dissociation step *Ir(CH$_2$CHCH$_2$)$_3$ → *Ir(CH$_2$CHCH$_2$)$_2$ + *CH$_2$CHCH$_2$ on O/Ir(211) with 7.7 O atoms per nm² already on the surface, 1.82 nm² cell / rev-vdW-DF2 (remark: this method missed its lab check on clean surfaces' barriers) / activation barrier from the adsorbed reactant 0.79 eV / energy of the transition state relative to the gas-phase reactant -1.36 eV
amorphous In-Ga-Zn oxide (In:Ga:Zn = 3:2:1), In atom (with a share of the trapped electrons; neighbours O at 2.09, 2.10, 2.22 and 2.22 Å; nearest metal Ga at 2.70 Å; 3.15 Å from the defect) at interstitial H (charge -1; as a hydroxyl; nearest metals Ga at 2.3 Å, In at 2.3 Å, In at 2.6 Å, In at 2.9 Å and Ga at 2.9 Å) / r2SCAN ΔSCF (remark: not checked against measurements; a learned potential made the glass; it may ionize in a larger cell; metals trap two of the electrons, and in HSE06 such forms are almost never as stable as charge +1; without the cell's charged background, about 0.2 eV higher per unit of positive charge) / core-level In 3d binding-energy shift (relative to its element's mean in the defect-free film) -0.68 eV
Fe (Im-3m), in shear on (123) along [11-1], other stresses relaxed / GGA-PBEsol / strain energy (at 1.4% shear strain) 0.6 meV/atom / strain energy (at 3.5% shear strain) 3.8 meV/atom / strain energy (at 7% shear strain) 15.3 meV/atom / strain energy (at 10.5% shear strain) 33.9 meV/atom / strain energy (at 14% shear strain) 57.4 meV/atom / strain energy (at 17.5% shear strain) 83.8 meV/atom
reaction Ni(acac)2* → Ni(acac)* + acac* on Ni/Si-terminated NiSi(111) precovered with 7.8 Ni per nm², 1.54 nm² cell, acac: acetylacetonate / r2SCAN+rVV10//rev-vdW-DF2 (remark: the same calculation in rev-vdW-DF2 missed its lab check on clean surfaces' barriers; the surface itself rearranges; DFT didn't follow the whole path) / activation barrier from the adsorbed reactant 1.24 eV / energy of the transition state relative to the gas-phase reactant -2.13 eV
amorphous Ga2O3, Ga atom (neighbours O at 1.84, 1.88, 1.92 and 1.99 Å; nearest metal Ga at 2.72 Å; 1.82 Å from the defect) at an O vacancy with one H 2.5 Å away (charge 0; as H on metal; the missing O was bonded to 3 Ga; the metals nearest to the vacant site are Ga at 1.8 Å, Ga at 1.8 Å, Ga at 2.5 Å, Ga at 3.1 Å and Ga at 3.4 Å) / LAK on r2SCAN geometries (remark: a learned potential made the glass; this form is never the stable one in HSE06) / net s spin on the atom (in its PAW sphere) 0.017 electrons / net p spin on the atom (in its PAW sphere) 0.023 electrons / net d spin on the atom (in its PAW sphere) 0.011 electrons
h-BN (P63/mmc), Mg on B's site next to N on B's site, at the measured lattice, charge 0, spin 1/2, about C1 symmetry, nucleus: B with 3 N at 1.43 to 1.47 Å, 2.45 Å from the atom with the most spin / DD-PBE0 on HSE06 geometries / isotropic ¹¹B hyperfine coupling a -3.11 MHz / axial ¹¹B hyperfine coupling b (A∥ = a + 2b) 0.76 MHz / quadrupole coupling eQVzz/h of ¹¹B 3.49 MHz / net spin on the atom (in its Voronoi cell) 0.006 electrons
the gas-phase reaction Ru(C2H5)Cp(CO)2 + SiF(OH)(OSiH3)2 → Ru(OSiF(OSiH3)2)Cp(CO)2 + C2H6, second reactant: a molecular model of a silanol beside a fluoride; surface modeled: silica / transition-state theory with Eckart tunneling on ωB97M-V//ωB97X-D3(BJ) (remark: not checked against measurements; one step's saddle wasn't found in DFT) / log10 of the reaction probability per collision (100 °C, high-pressure limit) -23.0 / log10 of the reaction probability per collision (200 °C, high-pressure limit) -19.8 / log10 of the reaction probability per collision (300 °C, high-pressure limit) -17.7 / log10 of the reaction probability per collision (400 °C, high-pressure limit) -16.2
theta-Al$_2$O$_3$, N$_{O}$-Hf$_{Al}$ complex, in its lowest form at each charge / r²SCAN (remark: the supercell may bias an open shell's anisotropy; not checked against measurements) / lowest principal value of the elastic dipole (positive if it expands the crystal) (charge -1, Fermi level at the valence band top) 13.1 eV / middle principal value of the elastic dipole (positive if it expands the crystal) (charge -1, Fermi level at the valence band top) 19.6 eV / highest principal value of the elastic dipole (positive if it expands the crystal) (charge -1, Fermi level at the valence band top) 20.7 eV
Co (Fm$\bar{3}$m), surface step with line direction [011] on the (100) plane, unreconstructed, one layer high, from the vicinal (11 -1 1) surface with terraces 13.5 Å wide / GGA-PBEsol / lowering of the step energy by relaxation (per period) 40 meV / number of missing neighbours per period (within 2.94 Å, beyond the terraces') 1 / step period 2.45 Å / step height 1.73 Å
YAl3N4 (Cm), Rh on Al's site, an ordered alloy, on the 2a site with 4 N neighbours at a mean 1.95 Å / r2SCAN with HSE06 band edges (remark: less sure for a partly filled d or f shell; the host's gap may be too narrow) / transition level above valence band (+2/+1) 0.75 eV / transition level below conduction band (+2/+1) 2.96 eV / transition level above valence band (+1/0) 1.50 eV / transition level below conduction band (+1/0) 2.21 eV / transition level above valence band (0/-1) 2.33 eV / transition level below conduction band (0/-1) 1.38 eV
β-Si$_3$N$_4$(0001) with F and NH coverages of 6.0 and 6.0 nm⁻², etch step (*N)2(*NH)SiF + HCl(g) → (*N)(*NH)SiClF + *NH (HCl breaking the Si-N back bond (to *N)), 1.50 nm² cell / rev-vdW-DF2//r2SCAN+rVV10 (remark: not checked against measurements) / adsorption energy before reaction (negative if bound) -0.23 eV / reaction energy (from the separated reactants to the product) 1.41 eV / reaction energy (from the separated reactants to the product, at the best site found) 0.57 eV
the reaction CH2NH* → CH2* + NH* on Al-terminated NiAl(100) / RPBE//rev-vdW-DF2 (remark: not checked against measurements) / reaction energy (each species adsorbed separately) -0.44 eV
2H-AlN, N$_{i}$-B$_{Al}$ complex, charge +2, spin 1/2, about Cs symmetry, nucleus: B with 3 N at 1.45 to 1.47 Å, part of the defect, 1.45 Å from the atom with the most spin / DD-PBE0 on HSE06 geometries / isotropic ¹¹B hyperfine coupling a -21.0 MHz / axial ¹¹B hyperfine coupling b (A∥ = a + 2b) 2.41 MHz / quadrupole coupling eQVzz/h of ¹¹B 4.30 MHz / net spin on the atom (in its Voronoi cell) -0.009 electrons
clean rutile SnO$_2$(110), ordered monolayer of the phosphonic acid C6H7O3P (R-PO(OH)2 → RPO3H* + H*, R = phenyl, H* on a surface anion), 3.11 molecules per nm², 2 per cell / rev-vdW-DF2 (remark: this kind of calculation missed its lab check; sensitive to the slab's thickness; such tilts were far too large; a proton has passed between the heads, so the equation gives their average form) / mean tilt of the tails from the surface normal 37.5 degrees
Ru$_2$Al$_3$ (I4/mmm), vacancy-mediated migration of rhodium, on Ru's site, paired with a vacancy of Ru / PBEsol on r2SCAN geometries (remark: not checked against measurements) / solute-vacancy binding energy (positive if they attract) 0.07 eV
clean Ag(111), ordered monolayer of the phosphonic acid C11H26NO3P (R-PO(OH)2 → RPO3H* + ½ H2, R = 11-aminoundecyl), 3.47 molecules per nm², 1 per cell / optB88-vdW on rev-vdW-DF2 geometries (remark: not checked against measurements; noisy by about 0.05 eV) / work function of the uncoated surface 4.82 eV
[Cd(H$_2$PO$_4$)$_2$(H$_2$O)$_4$] species in an aqueous medium, octahedral, singlet, ligand bound by 2 phosphoryl O, protonated at phosphoryl O ×4; ligand, in any protonation state: phosphate / ωB97M-V/SMD//B3LYP-D4 with no outer waters / intrinsic atomic orbital charge on Cd 1.59 e / mean intrinsic atomic orbital charge per H2PO4 ligand -0.85 e / mean intrinsic atomic orbital charge per water ligand 0.03 e / intrinsic atomic orbital charge on the most positive H 0.439 e
GaN (F$\bar{4}$3m), in tension along [110], other stresses relaxed / HSE06 on r2SCAN geometries (remark: on a coarse k-mesh that may miss the band edges) / band gap (at r2SCAN's highest stress) 1.45 eV
Nb (Im-3m), Cl migration by the interstitial mechanism, at the highest saddle for diffusion in three dimensions, Cl next to 8 Nb / r²SCAN / shortest Cl-Nb distance 2.33 Å / distance of Cl from the nearest ideal Nb site 1.86 Å / length of Cl's hop 1.66 Å
H-terminated Ge(111) (one H per surface Ge atom), etch step (*Ge)SiBr3 + HCl(g) → *GeH + SiBr3Cl(g) (HCl breaking the last Si-Ge back bond), 1.25 nm² cell / r2SCAN+rVV10 / change in the cell's outward dipole (at the transition state, from the surface before the step) -0.23 e Å / Hirshfeld charge of the reacting Ge atom (at the transition state) 0.07 e / Hirshfeld charge of the reacting Si atom (at the transition state) 0.25 e / Hirshfeld charge of the reacting Cl atom (at the transition state) -0.19 e / Hirshfeld charge of the reacting H atom (at the transition state) -0.03 e / change in the cell's outward dipole (after the step, with any gaseous product gone, from the surface before the step) 0.18 e Å
amorphous oxide with a metal composition of In:Ga:Zn = 1:2:1, O atom (bonded to 1 In, 1 Ga and 1 Zn; 3.67 Å from the defect) at interstitial H (charge -1; as H on metal; nearest metals In at 1.7 Å, Ga at 2.5 Å, Ga at 3.1 Å, Ga at 3.1 Å and In at 3.2 Å) / r²SCAN (remark: such values missed their lab check; a learned potential made the glass; usually not the lowest form at this charge) / quadrupole coupling C_Q of ¹⁷O -4.76 MHz / field-gradient asymmetry η 0.78
first transition state in the aqueous cleavage of the Mo-O bond of MoO2(OH)-OMoO2OH (a cluster model of MoO3) by oxalic acid, 3 further explicit waters, etchant at 1 mol/L, a path on which the metal first binds the new group; at this point: Mo-O forms / B3LYP-D4/C-PCM / Mo-O distance (bond to the leaving group) 1.902 Å / magnitude of the imaginary frequency 78 cm-1 / Mo-O distance (forming bond) 3.179 Å / angle between the forming bond and the bond to the leaving group 74 degrees
α-quartz SiO2 (P3221), interstitial Ir, charge +2, spin 1/2, about C1 symmetry, nucleus: O with 2 Si at 1.62 to 1.64 Å, 2.78 Å from the atom with the most spin / HSE / isotropic ¹⁷O hyperfine coupling a -12.9 MHz / axial ¹⁷O hyperfine coupling b (A∥ = a + 2b) -4.48 MHz / quadrupole coupling eQVzz/h of ¹⁷O -5.34 MHz / field-gradient asymmetry η 0.18 / net spin on the atom (in its Voronoi cell) 0.031 electrons / net s spin on the atom (in its PAW sphere) 0.002 electrons
baddeleyite (ZrO$_2$), Tc$_{Zr}$ defect, net spin 0 μB at charge +3 and 1 μB at charge +2 / HSE06 + one-dimensional multiphonon theory (remark: the host also self-traps holes; other routes probably dominate; the repulsion is overstated; such values missed their lab check badly, and real capture can be far faster) / direct multiphonon capture cross-section at 300 K (hole capture at charge +2) 9.5e-22 cm² / direct multiphonon capture cross-section at 150 K (hole capture at charge +2) 4.4e-23 cm² / direct multiphonon capture cross-section at 450 K (hole capture at charge +2) 3.7e-21 cm² / direct multiphonon capture coefficient at 300 K (hole capture at charge +2) 6.1e-15 cm³/s / activation energy of the capture cross-section near 300 K (hole capture at charge +2) 0.10 eV
gaseous BCl(NEtMe), name: chloro(ethylmethylamido)boron / binary-encounter-Bethe (BEB) theory on G0W0 levels//ωB97X-D3(BJ) (remark: not checked against measurements) / total electron-impact ionization cross section at 70 eV 16.4 Å² / total electron-impact ionization cross section at 100 eV 15.8 Å² / total electron-impact ionization cross section at 200 eV 12.4 Å² / total electron-impact ionization cross section at 500 eV 7.20 Å² / total electron-impact ionization cross section at 1000 eV 4.35 Å²
bare TiN(100), ordered monolayer of the phosphonic acid C6H6F9O3P (R-PO(OH)2 → RPO3H* + ½ H2, R = 1H,1H,2H,2H-perfluorohexyl), 3.74 molecules per nm², 2 per cell / rev-vdW-DF2 (remark: not checked against measurements) / reaction energy per molecule (from the uncoated surface and the gas, negative if favourable) -3.50 eV / reaction energy per area (from the uncoated surface and the gas, negative if favourable) -13.1 eV/nm² / work function of the uncoated surface 3.19 eV
stack of two α-In$_2$Se$_3$-type In$_2$S$_3$ quintuple layers in the AbBcA BaCcB configuration with their tetrahedrally coordinated sides at the outer surfaces, under a vertical pressure of 8 GPa, sites lettered from the bottom, anions in capitals / HSE06-D3(BJ) on r2SCAN+rVV10 geometries (remark: not checked against measurements; a layer's own planes slip at some shifts, so it may keep its form only by symmetry) / electrostatic potential step (vacuum above minus below) -9.1 mV
clean Cu(100), surface Cu atom (bonded to 8 Cu, and to Cl of the adsorbate; 0.1 Å above the adsorbate-free surface's top heavy atom; one of 6 alike) beside reacted Si2Cl6 (split into Cl5Si2 (on Cu) and Cl (on Cu)), coverage 0.99 per nm² / r2SCAN ΔSCF on r2SCAN+rVV10 geometries (remark: its lab check passed, but had no case like this; other products may be lower) / core-level Cu 2p3/2 binding energy (from the Fermi level, calibrated to one measured line) 932.50 eV / core-level Cu 2p3/2 binding-energy shift (relative to the substrate's own line) -0.31 eV / initial-state part of the Cu 2p3/2 shift (relative to the substrate's own line) -0.59 eV / final-state (screening) part of the Cu 2p3/2 shift (relative to the substrate's own line) 0.28 eV
bare Rh(111), band of the rock of CH3 bonded to Al (mixed with the Al-C stretch of CH3 bonded to Al; 2 modes per cell) at the reacting site before the step Cl* + AlMe2* → AlMe2Cl (earlier: AlMe2Cl monomer dissociates at its bond to Cl), 1.0 nm² cell / r2SCAN+rVV10 (remark: such values missed their lab check in r2SCAN+rVV10) / harmonic wavenumber (intensity-weighted mean) 647 cm-1 / harmonic wavenumber with D in place of H 507 cm-1
pyridine adsorbed on Si(111), with one F on each top Si atom, coverage 0.87 per nm², intact / r2SCAN+rVV10 (remark: an idealized termination; some Bader basins are ill defined) / net Bader charge on the adsorbate 0.07 e
C vacancy with added 4 H near the interface of SiO2 on the polar faces of 4H-SiC, 3.8 Å into the 4H-SiC from interface 1, the Si face, (0001), of 4H-SiC against SiO2 / HISS (remark: one site in one model; one charge is only metastable; the same calculation in HSE06 missed its lab check) / transition level above valence band of 4H-SiC (+1/0) -0.11 eV
hydroxylated bixbyite In2O3(111), with 3.4 bridging OH per nm², surface O atom (bonded to 2 In, and to C of the adsorbate; 0.7 Å below the adsorbate-free surface's top heavy atom) beside intact adsorbed HCOOH, coverage 0.56 per nm² / PBEsol ΔSCF on r2SCAN+rVV10 geometries (remark: at best metastable, as a reacted form is lower) / core-level O 1s binding energy (from the vacuum level of the adsorbate-free surface, calibrated to one measured line) 535.42 eV / core-level O 1s binding-energy shift (relative to the substrate's own line) 1.36 eV